DFT results

r2SCAN+U predicts that monoclinic Ta₂FeZn₂O₈ (C2/c) has a shear modulus G of 50.7 GPa, a Young modulus of 136 GPa, a Poisson coefficient of 0.34, a density ρ of 7.60 g cm⁻³, a bulk modulus −V(∂P/∂V) of 143 GPa and a universal anisotropic index of 0.60.

r2SCAN gives tetragonal Ru₅Y₂SiB₂ (P4/mbm) an unscreened Drude plasma frequency ħω_p of 3.63 eV, a minimum Drude plasma frequency over polarization directions of 2.88 eV, an energy of the lowest plasmon mode of 16.74 eV, a total solar absorptance of an opaque surface of 47 %, a visible light transmittance of a 10 nm film of 34 % and a width of the hyperbolic region of 0.00 eV.